DFT results

Compound	Case	Functional	Remark	Result
interstitial H in amorphous In-Ga oxide (In:Ga = 3:1)	180-atom sample no. 8	r²SCAN + transition-state theory	a learned potential made the glass; not checked against measurements	ratio of proton to deuteron diffusivity at 100 °C 2.0; ratio of proton to deuteron diffusivity at 200 °C 1.8; ratio of proton to deuteron diffusivity at 300 °C 1.7
ZrO₂ (monoclinic, P21/c)	in-plane cell vectors of the polar phase's (011) plane scaled by +3% biaxial strain, own orientation of lowest energy	HSE06 on r²SCAN+rVV10 geometries	not checked against measurements	relative energy (polar Pca2_1 film = 0) -12.6 meV per formula unit